| Compound | Symmetry | Functional | Remark | Enthalpy of formation [eV atom⁻¹] |
|---|---|---|---|---|
| rhombohedral MgPb$_{4}$S$_{4}$Se | R3m | hybrid DFT (HSE06) | - | -0.7 |
| Ta3Nb2CN4 | P3m1 | DFT (r2SCAN) | - | -1.1 |
| monoclinic C$_{4}$O$_{2}$S$_{4}$ | P2$_{1}$/c | rVV10 | - | -0.3 |
| BaCdSb2 | P4/nmm | DFT (LDA) | doubtful: it includes the strain energy of another functional's geometry | -0.6 |